Simulation summary

Formula & Case & Functional & Remark & Mean static permittivity (at fixed strain) & Lowest principal static permittivity (at fixed strain) & Middle principal static permittivity (at fixed strain) & Highest principal static permittivity (at fixed strain) \\
\hline
(Mg, Nb)-codoped t-ZrO$_2$ (P42/nmc) with dopants on 6.25% and 12.5% of cation sites, respectively & stress-free, one quasi-random Zr26Nb4Mg2O64 cell & LDA & the same calculation in r2SCAN+rVV10 missed its lab check & 48.2 & 20.3 & 57.3 & 67.0 \\